When an O atom (bonded to 2 In and 1 Zn; 3.81 Å from the defect) at an O vacancy holding one H (charge -1; as H on metal; the missing O was bonded to 2 In, 1 Ga and 1 Zn; nearest metals Zn at 1.8 Å, Ga at 1.9 Å, In at 2.0 Å, In at 2.6 Å and In at 3.8 Å) in amorphous InGaZnO4 of low density (5.24 g/cm³) is calculated with r2SCAN (remark: such values missed their lab check; a learned potential made the glass; it may ionize in a larger cell; metals trap two of the electrons, and in HSE06 such forms are almost never as stable as charge +1), the ¹⁷O quadrupolar coupling constant C_Q is 5.02 MHz and the quadrupolar asymmetry parameter η_Q is 0.88.
When the binding of SO4²⁻ to [Mg(H2O)6]²⁺ yielding [Mg(SO4)(H2O)5] + H2O in aqueous solution (ligand, in any protonation state: sulfate) is calculated with ωB97M-V/SMD//B3LYP-D4 with 12 explicit outer waters (remark: this method missed its lab check; the method's mean absolute error on like measurements is 1.8 log units), the log10 of the complex formation constant at 25 °C is 2.5 and the ΔG°_rxn(25 °C) is -14.4 kJ/mol.
When gaseous SnCl(NMe2)2⁺ (singlet, cation of: chlorobis(dimethylamido)tin) is calculated with ωB97M-V//ωB97X-D3(BJ) (remark: a ground state's spin is unsure), the electronic energy of the triplet state with respect to the singlet state is 0.05 eV.
We ran r2SCAN+rVV10 on the reaction Si-C + NH3 → Si-NH2 + H-C of one molecule with one Si-C bond in amorphous SiBCN with 8% H (modelled as Si28B24N54C8H10) (at one 1.93 Å bond picked for a low transition state, with the attacked Si bonded to 3 N and 1 C, and the leaving C to 2 B and 2 Si at angles of 95°, 112° and 129° to the bond, before the molecule comes) (remark: the glass is a bond-switching model) and found that its net charge on the attacked Si by Bader partitioning is 2.89 e and its leaving C Bader charge is -2.44 e.